When P42/nmc-phase Hf$_{0.5}$Zr$_{0.5}$O$_2$ whose cation sites are 6.25% Ba and whose O sites are 3.12% vacant, the vacancies compensating the dopant (clamped to the polar phase's (001) plane at -2% biaxial strain, in its own lowest orientation, one quasi-random Hf15Zr15Ba2O62 cell) is calculated with DFT (LDA) (remark: not checked against measurements; the tetragonal cell is distorted, and is tetragonal only on average), the computed E$_g$ (counting any defect levels) is 3.84 eV.

When wz-AlN with B on 16.7% of all cation sites, added plane by plane to adjacent (0001) layers (stress-free, Al40B8N48 cell) is calculated with HSE06 on r²SCAN+rVV10 geometries (remark: this method missed its lab check), the computed E$_g$ (counting any defect levels) is 4.64 eV.